First-principles data

According to transition-state theory on ωB97M(2)//PBE0-D3(BJ), the gas-phase reaction SiMe3(NiPr2) → SiMe3(NHiPr) + propene (remark: not checked against measurements) has a base-10 logarithm of the high-pressure limiting rate constant (in s⁻¹) at 200 °C of -18.3, a base-10 logarithm of the high-pressure limiting rate constant (in s⁻¹) at 300 °C of -12.8 and a base-10 logarithm of the high-pressure limiting rate constant (in s⁻¹) at 400 °C of -8.9.
At the DFT-r2SCAN level, CsCl-type NiAl(110) roughened by a compact island of about half a monolayer of its own atoms (surface unit cell of area 93 Å²) (remark: not checked against measurements) shows a fraction of reflected electrons with conserved in-plane wavevector of 0.29 and a fraction of electrons reflected into a different band of 0.15.